Computed values

1. RaErAgTe3 [Cmcm]: r2SCAN+rVV10 shifted to the HSE06 gap refractive index along the a axis at 589 nm 3.13, refractive index along the b axis at 589 nm 3.09, refractive index along the c axis at 589 nm 3.15
2. Gd6MgSi2S14 [P3]: r2SCAN shifted to the HSE06 gap refractive index for 589 nm light polarised normal to the c axis 2.66, refractive index along the c axis at 589 nm 2.65
3. FrSH [I4/m]: r2SCAN+rVV10 shifted to the HSE06 gap refractive index for 589 nm light polarised normal to the c axis 1.96, refractive index along the c axis at 589 nm 1.91
4. BiInSeS2 [P2_1/m]: r2SCAN+rVV10 shifted to the HSE06 gap n(589 nm) at 33° from c 3.32, n(589 nm) at 27° from the a axis 3.73, refractive index along the b axis at 589 nm 3.80
5. Li2VO2F [C2/m]: r2SCAN+U shifted to the HSE06 gap n(589 nm) at 7° from c 1.78, 589 nm index of refraction with vibration direction approximately normal to (100) 1.96, refractive index along the b axis at 589 nm 2.31
6. C24H23NO5S [P1]: r2SCAN+rVV10 shifted to the HSE06 gap n(589 nm) at 43° from the a axis 1.62, real part of the refractive index at 589 nm with the electric field 41° off the b axis 1.88, n(589 nm) at 32° from c 1.98
7. CsNaSrCl4 [P21/m]: r2SCAN+rVV10 shifted to the HSE06 gap refractive index along the b axis at 589 nm 1.61, n(589 nm) at 18° from the a axis 1.62, n(589 nm) at 28° from c 1.63
8. Na5Zr2F13 [C2/m]: r2SCAN shifted to the HSE06 gap refractive index along the c axis at 589 nm 1.43, refractive index along a* (λ = 589 nm) 1.44, refractive index along the b axis at 589 nm 1.45
9. Rb2SrRu2O7 [I4/mmm]: r2SCAN shifted to the HSE06 gap refractive index for 589 nm light polarised normal to the c axis 3.33, refractive index along the c axis at 589 nm 2.76
10. HfZrO4 [P21/c]: r2SCAN shifted to the HSE06 gap n(589 nm) at 33° from c 2.04, refractive index along the b axis at 589 nm 2.04, n(589 nm) at 56° from the a axis 2.16
11. C4H4N2NiO10V4 [Cmcm]: r2SCAN+rVV10 shifted to the HSE06 gap refractive index along the a axis at 589 nm 2.30, refractive index along the b axis at 589 nm 2.32, refractive index along the c axis at 589 nm 2.92
12. RhSbP [P2_1/c]: r2SCAN shifted to the HSE06 gap refractive index along the b axis at 589 nm 4.47, n(589 nm) at 31° from c 4.77, n(589 nm) at 54° from the a axis 5.39
13. CsZnScS3 [Cmcm]: r2SCAN+rVV10 shifted to the HSE06 gap refractive index along the a axis at 589 nm 2.41, refractive index along the b axis at 589 nm 2.25, refractive index along the c axis at 589 nm 2.41
14. monoclinic BaCO3: r2SCAN shifted to the HSE06 gap n(589 nm) at 21° from c 1.54, refractive index along the b axis at 589 nm 1.70, n(589 nm) at 40° from the a axis 1.71; vs measured: BaCO3 (Pnma): refractive index 1.6 (pigment)
15. K4SrSi3O9 [Ama2]: r2SCAN shifted to the HSE06 gap refractive index along the a axis at 589 nm 1.59, refractive index along the b axis at 589 nm 1.59, refractive index along the c axis at 589 nm 1.60
16. FeCl3 [P312]: r2SCAN+U+rVV10 shifted to the HSE06 gap refractive index for 589 nm light polarised normal to the c axis 2.28, refractive index along the c axis at 589 nm 2.13
17. BaTiO3 [C2/m]: r2SCAN shifted to the HSE06 gap refractive index along the b axis at 589 nm 1.92, n(589 nm) at 39° from c 1.93, n(589 nm) at 15° from the a axis 2.04; vs measured: BaTiO3 (P4mm): refractive index 2.4 (single crystal, at 633 nm, in the basal plane)
18. C10H16N2O4 [P21/c]: r2SCAN+rVV10 shifted to the HSE06 gap n(589 nm) at 40° from the a axis 1.55, refractive index along the b axis at 589 nm 1.66, n(589 nm) at 27° from c 1.68
19. Pb4GeTeS4 [R3m]: r2SCAN+rVV10 shifted to the HSE06 gap refractive index for 589 nm light polarised normal to the c axis 5.46, refractive index along the c axis at 589 nm 5.16
20. TlCdBr3 [Pnma]: r2SCAN+rVV10 shifted to the HSE06 gap refractive index along the a axis at 589 nm 2.23, refractive index along the b axis at 589 nm 2.23, refractive index along the c axis at 589 nm 2.24
21. Rb2SrAs2O6 [C2/m]: r2SCAN shifted to the HSE06 gap refractive index along the b axis at 589 nm 1.72, n(589 nm) at 7° from the a axis 1.73, index of refraction at 589 nm almost perpendicular to the ab-plane 1.77
22. Bi3ScS6 [P2_1/m]: r2SCAN shifted to the HSE06 gap + SOC refractive index along the b axis at 589 nm 4.06, n(589 nm) at 31° from the a axis 4.16, n(589 nm) at 18° from c 4.29
23. NaScAs2O7 [C2]: r2SCAN shifted to the HSE06 gap n(589 nm) at 23° from the a axis 1.74, n(589 nm) at 35° from c 1.76, refractive index along the b axis at 589 nm 1.77
24. Fr2MnPo2 [Ibam]: r2SCAN+rVV10 shifted to the HSE06 gap refractive index along the a axis at 589 nm 2.54, refractive index along the b axis at 589 nm 2.55, refractive index along the c axis at 589 nm 2.72